First-principles data

r2SCAN+rVV10 predicts that an orthorhombic (Pca2_1) Hf₀.₅Zr₀.₅O₂(001) ferroelectric capacitor with Mo(110) electrodes at zero bias (8 cation planes thick, ordered alloy, bcc Mo strained to fit the film, abrupt single-domain model, polarization counted from cubic fluorite, with La in place of all the outermost cations and 1/2 O removed for each outermost cation at its top interface, polarized toward the top interface, at the interface that the polarization points toward) (remark: not checked against measurements; the film reconstructed here) has an areal number density of film O to electrode Mo contacts of 7.6 per nm², a d_min(O_film–Mo_electrode) of 2.08 Å, a mean separation of film O and electrode Mo atoms in contact across the interface of 2.24 Å, an areal number density of film La to electrode Mo contacts of 34.1 per nm², a d_min(La_film–Mo_electrode) of 3.04 Å and a mean separation of film La and electrode Mo atoms in contact across the interface of 3.62 Å.